First-principles data

Calculations on the gas-phase dissociative ionization e⁻ + GaMe2(NC4H8) → GaMe2⁺ + NC4H8 + 2 e⁻ (ligand: pyrrolidino) with CCSD(T)//ωB97X-D3(BJ) (remark: not checked against measurements) yield a 0 K thermochemical limit for the reaction of 9.49 eV.
With CCSD(T)//ωB97X-D3(BJ), we obtain for the gas-phase dissociative electron attachment e⁻ + AcOnBu → CH3CH2CH2CH2OCO⁻ + CH3 (parent molecule: butyl acetate) (remark: not checked against measurements) a 0 K thermochemical limit for the reaction of 2.57 eV.
With PBE0-D3(BJ)//ωB97X-D3(BJ), we obtain for the gas-phase dissociative ionization e⁻ + GeCl3(hfac) → GeCl3⁺ + hfac + 2 e⁻ (hfac: hexafluoroacetylacetonato) (remark: not checked against measurements) a 0 K thermochemical limit for the reaction of 11.33 eV.
With PBE0-D3(BJ)//ωB97X-D3(BJ), we obtain for the gas-phase dissociative ionization e⁻ + Mo(acac)3 → Mo(acac)2⁺ + acac + 2 e⁻ (acac: acetylacetonato) (remark: not checked against measurements) a 0 K thermochemical limit for the reaction of 9.83 eV.
Calculations on the gas-phase dissociative electron attachment e⁻ + YEt2(NH2) → YEt(NH2)⁻ + C2H5 with ωB97M-V//ωB97X-D3(BJ) (remark: not checked against measurements) yield a 0 K thermochemical limit for the reaction of 1.98 eV.
With PBE0-D3(BJ)//ωB97X-D3(BJ), we obtain for the gas-phase dissociative ionization e⁻ + Mg(OH)(dmap) → Mg(OH) + dmap⁺ (rearranged) + 2 e⁻ (dmap: 1-dimethylamino-2-propoxo) (remark: not checked against measurements) a 0 K thermochemical limit for the reaction of 9.02 eV.
Calculations on the gas-phase dissociative ionization e⁻ + Ir(dmae) → Ir + dmae⁺ (rearranged) + 2 e⁻ (dmae: 2-dimethylaminoethoxo) with CCSD(T)//ωB97X-D3(BJ) (remark: not checked against measurements) yield a 0 K thermochemical limit for the reaction of 8.26 eV.
With PBE0-D3(BJ)//ωB97X-D3(BJ), we obtain for the gas-phase dissociative electron attachment e⁻ + SbH2(OSiMe3) → SbH(OSiMe3)⁻ + H (remark: not checked against measurements) a 0 K thermochemical limit for the reaction of 1.33 eV.
Calculations on the gas-phase dissociative electron attachment e⁻ + WO2(OtBu)2 → WO(OtBu)2 + O⁻ with r2SCAN-D4//ωB97X-D3(BJ) (remark: not checked against measurements) yield a 0 K thermochemical limit for the reaction of 5.83 eV.
With CCSD(T)//ωB97X-D3(BJ), we obtain for the gas-phase ion-pair formation e⁻ + TiCl4(OH2) → TiCl4⁻ + H2O⁺ + e⁻ (remark: not checked against measurements; some of this molecule's thresholds have a large triples correction) a 0 K thermochemical limit for the reaction of 10.12 eV.
With r2SCAN-D4//ωB97X-D3(BJ), we obtain for the gas-phase dissociative ionization e⁻ + Se(OiPr)2 → Se(OiPr) + OiPr⁺ (rearranged) + 2 e⁻ (remark: not checked against measurements) a 0 K thermochemical limit for the reaction of 8.00 eV.
Calculations on the gas-phase dissociative ionization e⁻ + Te(NH2)(NHtBu) → Te(NH2)⁺ + NHtBu + 2 e⁻ with B2GP-PLYP-D3(BJ)//ωB97X-D3(BJ) (remark: not checked against measurements; a ground state's spin is unsure) yield a 0 K thermochemical limit for the reaction of 10.23 eV.
With ωB97M-V//ωB97X-D3(BJ), we obtain for the gas-phase ion-pair formation e⁻ + Ru(NMe2) → Ru⁻ + NMe2⁺ (rearranged) + e⁻ (remark: not checked against measurements; an atom's spin-orbit lowering may be too small) a 0 K thermochemical limit for the reaction of 7.14 eV.
Calculations on the gas-phase dissociative ionization e⁻ + SnMe3(NiPr2) → SnMe2(NiPr2) + CH3⁺ + 2 e⁻ with PBE0-D3(BJ)//ωB97X-D3(BJ) (remark: not checked against measurements) yield a 0 K thermochemical limit for the reaction of 12.70 eV.
Calculations on the gas-phase ion-pair formation e⁻ + WCl5(NHtBu) → WCl4(NHtBu)⁺ + Cl⁻ + e⁻ with B2GP-PLYP-D3(BJ)//ωB97X-D3(BJ) (remark: not checked against measurements) yield a 0 K thermochemical limit for the reaction of 6.38 eV.
With r2SCAN-D4//ωB97X-D3(BJ), we obtain for the gas-phase dissociative ionization e⁻ + Cu(acac)(PMe3) → Cu(acac) + PMe3⁺ + 2 e⁻ (acac: acetylacetonato) (remark: not checked against measurements) a 0 K thermochemical limit for the reaction of 9.62 eV.
With CCSD(T)//ωB97X-D3(BJ), we obtain for the gas-phase dissociative electron attachment e⁻ + BCl3(PMe3) → BCl2(PMe3)⁻ + Cl (remark: not checked against measurements) a 0 K thermochemical limit for the reaction of 4.35 eV.
Calculations on the gas-phase dissociative ionization e⁻ + AsH2(NiPr2) → AsH2⁺ + NiPr2 + 2 e⁻ with r2SCAN-D4//ωB97X-D3(BJ) (remark: not checked against measurements) yield a 0 K thermochemical limit for the reaction of 11.57 eV.
With CCSD(T)//ωB97X-D3(BJ), we obtain for the gas-phase ion-pair formation e⁻ + Mo(NMe2) → Mo⁻ + NMe2⁺ (rearranged) + e⁻ (remark: not checked against measurements) a 0 K thermochemical limit for the reaction of 7.27 eV.
Calculations on the gas-phase dissociative ionization e⁻ + As(NH2)(NHtBu)2 → As(NH2)(NHtBu) + NHtBu⁺ (rearranged) + 2 e⁻ with r2SCAN-D4//ωB97X-D3(BJ) (remark: not checked against measurements) yield a 0 K thermochemical limit for the reaction of 7.55 eV.
With ωB97M-V//ωB97X-D3(BJ), we obtain for the gas-phase dissociative electron attachment e⁻ + TeH(hmds) → TeH⁻ + hmds (hmds: bis(trimethylsilyl)amido) (remark: not checked against measurements) a 0 K thermochemical limit for the reaction of 0.31 eV.
With PBE0-D3(BJ)//ωB97X-D3(BJ), we obtain for the gas-phase ion-pair formation e⁻ + NMe3 → NMe2⁺ (rearranged) + CH3⁻ + e⁻ (parent molecule: trimethylamine) (remark: not checked against measurements) a 0 K thermochemical limit for the reaction of 9.12 eV.
Calculations on the gas-phase dissociative ionization e⁻ + NiMe2(tmeda) → NiMe(tmeda)⁺ + CH3 + 2 e⁻ (tmeda: tetramethylethylenediamine) with r2SCAN-D4//ωB97X-D3(BJ) (remark: not checked against measurements) yield a 0 K thermochemical limit for the reaction of 7.30 eV.
With ωB97M-V//ωB97X-D3(BJ), we obtain for the gas-phase dissociative ionization e⁻ + PtCl2(tmeda) → PtCl2 + tmeda⁺ + 2 e⁻ (tmeda: tetramethylethylenediamine) (remark: not checked against measurements) a 0 K thermochemical limit for the reaction of 10.60 eV.